{"compound": "HfFe4Al8", "space_group": "I4/mmm, #139", "system": "at 5 GPa", "method": "PBEsol+DMFT", "largest lasting moment of a d shell in the paramagnet [μB]": 0.823, "largest instantaneous moment of a d shell [μB]": 1.821, "mass enhancement of the quasiparticles": 2.300}
{"compound": "CaCoNiGe2", "space_group": "I-4m2, #119", "system": "-2% biaxial strain in the (001) plane", "method": "PBEsol+DMFT", "largest lasting moment of a d shell in the paramagnet [μB]": 0.311, "largest instantaneous moment of a d shell [μB]": 1.412, "mass enhancement of the quasiparticles": 1.381}
{"compound": "Ru3Al2B2", "space_group": "Cmmm, #65", "method": "PBEsol+DMFT", "largest lasting moment of a d shell in the paramagnet [μB]": 0.118, "largest instantaneous moment of a d shell [μB]": 1.488, "mass enhancement of the quasiparticles": 1.144}
{"compound": "Mg2MnPN4", "space_group": "Fmm2, #42", "method": "PBEsol+DMFT", "largest lasting moment of a d shell in the paramagnet [μB]": 3.907, "largest instantaneous moment of a d shell [μB]": 4.018}
{"compound": "TiSnPtSe6", "space_group": "R3", "method": "PBEsol+DMFT", "largest lasting moment of a d shell in the paramagnet [μB]": 0.031, "largest instantaneous moment of a d shell [μB]": 1.425}
{"compound": "MnPdSeS3", "space_group": "Cm", "method": "PBEsol+DMFT", "largest lasting moment of a d shell in the paramagnet [μB]": 3.208, "largest instantaneous moment of a d shell [μB]": 3.441}
{"compound": "K2MnCl4Br2", "space_group": "I4/mmm, #139", "system": "+1.2% uniaxial strain along [001]", "method": "PBEsol+DMFT", "largest lasting moment of a d shell in the paramagnet [μB]": 3.258, "largest instantaneous moment of a d shell [μB]": 3.470}
{"compound": "Hf4Fe3Pt", "space_group": "Pmmm, #47", "method": "PBEsol+DMFT", "largest lasting moment of a d shell in the paramagnet [μB]": 0.595, "largest instantaneous moment of a d shell [μB]": 1.751, "mass enhancement of the quasiparticles": 1.679}
{"compound": "Co5Ni7", "space_group": "C2/m", "method": "PBEsol+DMFT", "largest lasting moment of a d shell in the paramagnet [μB]": 1.107, "largest instantaneous moment of a d shell [μB]": 1.695, "mass enhancement of the quasiparticles": 2.447}
{"compound": "Rh5Co", "space_group": "P4/mmm, #123", "method": "PBEsol+DMFT", "largest lasting moment of a d shell in the paramagnet [μB]": 0.917, "largest instantaneous moment of a d shell [μB]": 1.730, "mass enhancement of the quasiparticles": 1.631}
{"compound": "NbPt", "space_group": "Pmma, #51", "method": "PBEsol+DMFT", "largest lasting moment of a d shell in the paramagnet [μB]": 0.166, "largest instantaneous moment of a d shell [μB]": 1.742, "mass enhancement of the quasiparticles": 1.118}
{"compound": "α-NbO2", "space_group": "I41/a", "method": "PBEsol+DMFT", "largest lasting moment of a d shell in the paramagnet [μB]": 0.042, "largest instantaneous moment of a d shell [μB]": 1.397}
{"compound": "HfPtNi4", "space_group": "F-43m", "method": "PBEsol+DMFT", "largest lasting moment of a d shell in the paramagnet [μB]": 0.142, "largest instantaneous moment of a d shell [μB]": 1.026, "mass enhancement of the quasiparticles": 1.537}
{"compound": "Nb4O5", "space_group": "I4/m, #87", "method": "PBEsol+DMFT", "largest lasting moment of a d shell in the paramagnet [μB]": 0.079, "largest instantaneous moment of a d shell [μB]": 1.546, "mass enhancement of the quasiparticles": 1.137}
{"compound": "Mn6Co7", "space_group": "R-3m, #166", "system": "at 4 GPa", "method": "PBEsol+DMFT", "remark": "doubtful: the result may owe much to the strain of another method's geometry", "largest lasting moment of a d shell in the paramagnet [μB]": 3.279, "largest instantaneous moment of a d shell [μB]": 3.507}
{"compound": "MnPtRh2", "space_group": "P4/mmm", "system": "at 2.5 GPa", "method": "PBEsol+DMFT", "largest lasting moment of a d shell in the paramagnet [μB]": 3.692, "largest instantaneous moment of a d shell [μB]": 3.851}